First-principles data

formula  symmetry  functional  result
Ca2TlCs3Br9  No. 164  r2SCAN+rVV10  nearest neighbours (Ca–Br) 2.82 Å; nearest neighbours (Tl–Br) 2.90 Å; nearest neighbours (Cs–Br) 3.99 Å
Sc3LaSe6  No. 11  DFT-r2SCAN  nearest neighbours (Sc–Se) 2.63 Å; nearest neighbours (La–Se) 3.03 Å